Simulation summary

DFT (r2SCAN) run on amorphous In-Ga-Zn oxide (In:Ga:Zn = 2:1:3), H on metal at an O vacancy holding one H (charge -1; with two electrons trapped on metals) (remark: such values missed their lab check, which had only other elements; a learned potential made the glass; most sites may ionize in a larger cell; some sites aren't minima in HSE06; some sites include a lasting rearrangement of the glass; most sites are probably less stable than at charge +1) finished: mean magnitude of the ²H quadrupolar coupling constant C_Q over 25 sites = 0.055 MHz, ²H C_Q magnitude (min. of 25 sites) = 0.033 MHz, max abs(C_Q) for ²H over 25 sites = 0.090 MHz, standard deviation (1σ) of the magnitude of the ²H quadrupolar coupling constant C_Q over 25 sites = 0.013 MHz, mean abs(C_Q) of ²H over 4 sites coordinated by 2 In = 0.045 MHz, size of the quadrupole coupling C_Q of ²H, mean over the 5 sites where it's bonded to 1 In and 1 Zn = 0.064 MHz
HSE06 on r2SCAN geometries run on amorphous In-Zn oxide (In:Zn = 1:5), hydroxyl's H at interstitial H (charge -1; with two electrons trapped on metals) (remark: such values missed their lab check, which had only other elements; a learned potential made the glass; most sites may ionize in a larger cell; some sites include a lasting rearrangement of the glass; most sites are probably less stable than at charge +1) finished: ²H NQCC magnitude abs(C_Q), averaged over the 11 sites where its O is bonded to 3 Zn = 0.230 MHz
LAK on r2SCAN geometries run on amorphous In-Ga oxide (In:Ga = 1:5), hydroxyl's H at interstitial H (charge -1; with two electrons trapped on metals) (remark: such values missed their lab check, which had only other elements; a learned potential made the glass; some sites may ionize in a larger cell; some sites aren't minima in HSE06; most sites include a lasting rearrangement of the glass; most sites are probably less stable than at charge +1) finished: mean magnitude of the ²H quadrupolar coupling constant C_Q over 33 sites = 0.247 MHz, ²H C_Q magnitude (min. of 33 sites) = 0.150 MHz, max abs(C_Q) for ²H over 33 sites = 0.310 MHz, standard deviation (1σ) of the magnitude of the ²H quadrupolar coupling constant C_Q over 33 sites = 0.041 MHz, ²H NQCC magnitude abs(C_Q), averaged over the 11 sites where its O is bonded to 2 Ga = 0.238 MHz, ²H NQCC magnitude abs(C_Q), averaged over the 4 sites where its O is bonded to 3 Ga = 0.267 MHz
HSE06 on r2SCAN geometries run on amorphous In-Ga-Zn-O (In:Ga:Zn = 1:1:2), hydroxyl's H at interstitial H (charge +1) (remark: such values missed their lab check, which had only other elements; a learned potential made the glass; some sites include a lasting rearrangement of the glass) finished: mean magnitude of the ²H quadrupolar coupling constant C_Q over 34 sites = 0.238 MHz, ²H C_Q magnitude (min. of 34 sites) = 0.147 MHz, max abs(C_Q) for ²H over 34 sites = 0.309 MHz, standard deviation (1σ) of the magnitude of the ²H quadrupolar coupling constant C_Q over 34 sites = 0.049 MHz, arithmetic mean of the ²H C_Q magnitudes at the 7 sites where the O carrying the H is bound to 2 In and 1 Zn = 0.249 MHz